La2GeWO8 (space group I-4, No. 82) by r2SCAN => wavenumber of the most intense infrared band 782 cm-1, intensity of the strongest IR band 2909 km/mol, total infrared intensity 10343 km/mol, highest infrared-active longitudinal optical mode frequency 876 cm-1